Computed values

crystal & symmetry & functional & lowest optical phonon at the zone centre (negative if imaginary) [cm⁻¹] \\
\hline
ordered Ga0.5Al0.5Sb & No. 160 & PBEsol & 43.76 \\